| Crystal | Symmetry | Case | Theory | Remark | Result |
|---|---|---|---|---|---|
| W (tungsten) | Im-3m | Na diffusion via vacancies, occupying the W lattice site, associated with a missing W atom | DFT-r2SCAN | - | Bader charge of Na (in the lowest state) 0.72 e; magnetic moment of Na (in the lowest state) 0.0 μB; relaxation volume (in the lowest state) -3.4 Å³; shortest Na-W distance (in the lowest state) 2.73 Å |
| a-SiO2 (4.1 OH/nm²) | - | band of the rock of CH3 bonded to N (mixed with the symmetric N-C stretch of CH3 bonded to N; Si-N stretch of N bonded to two C and Si; the 5th highest in wavenumber of 6 such; one mode per cell) at the reacting site after the step O-H* + SiMe2(NMe2)2 → O-SiMe(NMe2)2* + CH4, simulation cell of 1.5 nm² | r2SCAN+rVV10 | such values missed their lab check in r2SCAN+rVV10; one small patch, and a learned potential made the glass; the product may have lower forms | harmonic wavenumber 1025 cm-1; harmonic wavenumber with D in place of H 861 cm-1 |
| substitution step from [As(OH)3] + C2H5NO2 to [As(C2H4NO2)(OH)2] + H2O in water | - | ligand, in any protonation state: glycinate | ωB97M-V/C-PCM//B3LYP-D4 with no outer waters | not checked against measurements, and ωB97M-V/SMD's mean absolute error on binding constants is 8.1 log units | log10 of the equilibrium constant at 25 °C -4.8 |
| Al_Ti in the TiN(001)/m-HfO2(010)/TiN(001) stack with 3.7 excess O per nm² | - | interface 1, electrode-side interfacial plane, coordination 5 N + 1 O, 9.4×10^13 cm^-2 | DFT-PBEsol | one site in one model; not checked against measurements | formation energy at the electrode's Fermi level (against fcc Al and hcp Ti) 1.55 eV |